DFT results

[r2SCAN+rVV10] YHfRh (P4/nmm, no. 129): G = 24 GPa, modulus of elasticity = 65 GPa
[DFT-r2SCAN] Zr5NbC6 (C2/m, no. 12): G = 185 GPa, modulus of elasticity = 444 GPa
[DFT-r2SCAN] CaF2-type uranium dinitride: G = 102 GPa, modulus of elasticity = 272 GPa
[r2SCAN+rVV10] GaAlTe2 (P-6m2, no. 187): G = 16 GPa, modulus of elasticity = 40 GPa
[DFT-PBEsol] TaNbCo (Fmmm, no. 69): G = 78 GPa, modulus of elasticity = 210 GPa
[DFT-r2SCAN] Cu2InGaSe4 (I-4, no. 82): G = 27 GPa, modulus of elasticity = 72 GPa
[r2SCAN+D4] ScSbTe3 (Pnma, no. 62): G = 14 GPa, modulus of elasticity = 36 GPa
[r2SCAN+U] Na6FeO4 (Cmc21): G = 28 GPa, modulus of elasticity = 73 GPa
[DFT-r2SCAN] Al4C2SeS (I-4, no. 82): G = 71 GPa, modulus of elasticity = 177 GPa
[r2SCAN+U] V3O4F2 (Pmn21, no. 31): G = 88 GPa, modulus of elasticity = 229 GPa
[DFT-r2SCAN] Ni2TiSi (P63/mmc, no. 194): G = 105 GPa, modulus of elasticity = 267 GPa
[DFT-r2SCAN] CaHfN2 (R-3m, no. 166): G = 141.3 GPa, modulus of elasticity = 337 GPa
[DFT-r2SCAN] AgInTe2 (I-42d): G = 14 GPa, modulus of elasticity = 38 GPa
[DFT-r2SCAN] SrBe3O4 (P-62c): G = 85 GPa, modulus of elasticity = 214 GPa
[r2SCAN+rVV10] Mg4MnTe4Se (I-4, no. 82): G = 14 GPa, modulus of elasticity = 37 GPa
[r2SCAN+rVV10] HfMoP (P-62m, no. 189): G = 132 GPa, modulus of elasticity = 330 GPa
[DFT-r2SCAN] Bi2(SeO3)3 (bismuth selenite) (P21/c, no. 14): G = 21 GPa, modulus of elasticity = 51 GPa
[r2SCAN+rVV10] Sr2AlNbO6 (strontium aluminum niobate) (Fm-3m, no. 225): G = 120 GPa, modulus of elasticity = 297 GPa
[DFT-r2SCAN] NaBaY(BO3)2 (R-3, no. 148): G = 23 GPa, modulus of elasticity = 62 GPa
[DFT-r2SCAN] Sr2MgAg2 (C2/c, no. 15): G = 15 GPa, modulus of elasticity = 40 GPa
[DFT-r2SCAN] La3Cu2Ge4 (C2/m): G = 55 GPa, modulus of elasticity = 135 GPa
[DFT-r2SCAN] spinel hafnium(IV) nitride: G = 103 GPa, modulus of elasticity = 269 GPa
[DFT-r2SCAN] rhombohedral holmium oxyfluoride: G = 74 GPa, modulus of elasticity = 193 GPa
[DFT-r2SCAN] Sc4Se3S (Cmmm): G = 47 GPa, modulus of elasticity = 121 GPa
[DFT-r2SCAN] Co(C6H6O2N4S)2(NO3)2 (P-1, no. 2): G = 6 GPa, modulus of elasticity = 16 GPa
[DFT-r2SCAN] SrMgF4 (Cmc21): G = 36 GPa, modulus of elasticity = 92 GPa
[r2SCAN+rVV10] Sr2BiScO6 (P21/c, no. 14): G = 78 GPa, modulus of elasticity = 199 GPa
[DFT-PBEsol] In5Bi3 (I4/mcm, no. 140): G = 7 GPa, modulus of elasticity = 21 GPa
[DFT-r2SCAN] Sc3MgRu2 (P4/mmm): G = 43 GPa, modulus of elasticity = 111 GPa
[DFT-r2SCAN] Sr3ZnIn (P21/m): G = 9 GPa, modulus of elasticity = 23 GPa
[DFT-r2SCAN] Tm3CrO6 (R-3, no. 148): G = 74 GPa, modulus of elasticity = 195 GPa
[DFT-r2SCAN] Fe5IrSi2 (R3m, no. 160): G = 77 GPa, modulus of elasticity = 205 GPa